Computed values

tetragonal (P42/nmc) phase of HfO2 doped with Sc on 12.5% of cation sites, with 3.12% of the O sites vacant for charge compensation, coherent with the (111) plane of the polar phase at -2% biaxial strain, in its own most stable orientation, one SQS supercell (Hf28Sc4O62) / DFT (LDA) (remark: the same calculation in r2SCAN+rVV10 missed its lab check; the tetragonal cell is distorted, and is tetragonal only on average) / ⟨ε^S⟩, static relative permittivity: 28.1 / static ε^S33 in the film frame, fourfold axis at ~55° to the film normal: 30.0 / lowest principal static κ at fixed strain: 22.2 / ε2^S (static, ε1^S ≤ ε2^S ≤ ε3^S, principal values): 27.9 / highest principal static relative permittivity at constant strain: 34.1
Ba-doped monoclinic ZrO2 (P21/c) with Ba on 3.12% of cation sites and charge-compensating vacancies on 1.56% of O sites, coherent with the (111) plane of the polar phase at +1% biaxial strain, in its own most stable orientation, one SQS supercell (Zr31BaO63) / DFT (LDA) (remark: not checked against measurements) / ⟨ε^S⟩, static relative permittivity: 21.0 / out-of-plane static permittivity at fixed strain, long axis about 55° and twofold axis about 55° from the film normal, with the normal inside the obtuse monoclinic angle: 22.3 / mean high-frequency relative permittivity: 5.47 / lowest principal static κ at fixed strain: 18.9 / ε2^S (static, ε1^S ≤ ε2^S ≤ ε3^S, principal values): 21.3 / highest principal static relative permittivity at constant strain: 22.8
Sr-doped monoclinic HfO2 (P21/c) with Sr on 3.12% of cation sites and charge-compensating vacancies on 1.56% of O sites, coherent with the (111) plane of the polar phase at -2% biaxial strain, in its own most stable orientation, one SQS supercell (Hf31SrO63) / DFT-PBEsol (remark: not checked against measurements; the monoclinic phase is strongly distorted) / ⟨ε^S⟩, static relative permittivity: 22.3 / clamped static ε⊥, with the long axis at approx. 55° and the twofold axis at approx. 55° to the film normal and the normal within its acute angle: 22.0 / mean high-frequency relative permittivity: 4.90 / lowest principal static κ at fixed strain: 16.2 / ε2^S (static, ε1^S ≤ ε2^S ≤ ε3^S, principal values): 22.1 / highest principal static relative permittivity at constant strain: 28.6
(Al, Nb)-codoped t-HfO2 (P42/nmc) with dopants on 6.25% and 6.25% of cation sites, respectively, coherent with the (001) plane of the polar phase at 0% biaxial strain, in its own most stable orientation, one SQS supercell (Hf28Al2Nb2O64) / DFT-r2SCAN (remark: the same calculation in r2SCAN+rVV10 missed its lab check; the tetragonal cell is distorted, and is tetragonal only on average) / ⟨ε^S⟩, static relative permittivity: 23.6 / clamped static out-of-plane κ for a fourfold axis lying in the film plane: 28.3 / lowest principal static κ at fixed strain: 16.3 / ε2^S (static, ε1^S ≤ ε2^S ≤ ε3^S, principal values): 25.7 / highest principal static relative permittivity at constant strain: 28.7